rhombohedral Zr₃TaTe₈ (space group #166)
functional: DFT-LDA
average DOS within approximately ±0.4 eV of the Fermi level: 0.453 states/eV per atom

tetragonal Rh₂CoAl₄ (space group #123), neutral cobalt-on-rhodium antisite defect (site 2 of 2), 28-atom cell
functional: r2SCAN meta-GGA
average DOS within approximately ±0.4 eV of the Fermi level: 0.443 states/eV per atom

tetragonal PdCoGe (space group #129)
functional: MS-PBEl
average DOS within approximately ±0.4 eV of the Fermi level: 0.522 states/eV per atom
spin polarization P close to the Fermi level: -56.81 %
highest spin magnetic moment among all atomic sites: 0.956 Bohr magnetons

orthorhombic V₃Pd₅ (space group #65)
functional: r2SCAN meta-GGA
remark: doubtful: the cells may be in different spin or electronic states, so their differences needn't come from the stated change
average DOS within approximately ±0.4 eV of the Fermi level: 1.039 states/eV per atom